DFT results

CrMn2Ga (space group P4/mmm, No. 123) by SevenNet-0 (machine-learned potential) (remark: doubtful: it relaxed to a cell whose proportions differ from the given one's by over 8%) → softest optical mode frequency at q = 0 (negative if unstable) 154.3 cm-1
RuIrNi2Al4 (space group R-3m), In substituting for Ir, 1 in 4 by r²SCAN → a-axis lattice constant 4.179 Å, c lattice constant 20.56 Å, mean dopant-site bond length (CN = 8) 2.691 Å, volume change per atom 2.528 %
Mn3FeAu8Zn4 (space group Pm-3m) by LDA → near-Fermi-level density of states (DOS, window half-width ≈ 0.4 eV) 0.521 states/eV per atom, spin polarization near EF -42.76 %, largest local spin magnetic moment μ_spin 3.569 Bohr magnetons, magnetocrystalline anisotropy energy (MAE, easy axis positive) 0.000 meV/atom, magneto-crystalline anisotropy energy (MAE) per volume (positive values favour an easy axis) 0.000 MJ/m³, element-resolved orbital moment for the most magnetic element -0.018 Bohr magnetons
NbCoC2 (space group P4/mmm) by GGA-PBEsol → polycrystalline shear wave velocity 4.218 km s⁻¹, Debye temperature ΘD from the average sound velocity 657.2 K
L12 Ni3Sn (space group Pm-3m, No. 221), W incorporated on the Sn sublattice (W_{Sn}), 1 of 8 replaced by GGA-PBEsol → near-Fermi-level density of states (DOS, window half-width ≈ 0.4 eV) 0.571 states/eV per atom
Ta4FeP (space group P4/mcc), neutral Fe vacancy, 24-atom cell, from the pure elements by GGA-PBEsol → defect formation energy 2.78 eV
Sr2LaRh (space group R3m, No. 160), (11-20) facet, d_slab = 4.1 Å by PET-OMAD-S (machine-learned potential) (remark: doubtful: the cells may differ in a second way, such as a distortion that only some of them made, so their differences needn't come from the stated change) → specific surface energy 0.33 J/m²
LiTaO2 (space group P63/mmc), (11-20) surface, 7.2 Å film by TASK → IP 2.56 eV